Computed values

Task: estimate the ωB97X-D3(BJ) result for the transition state of the gas-phase ligand exchange NbBr5 + SiH2I2 → NbBr4I + SiH2BrI (singlet path).
Answer: length of the forming Si–Br bond 2.45 angstrom and Mayer bond order of the forming Si-Br bond 0.72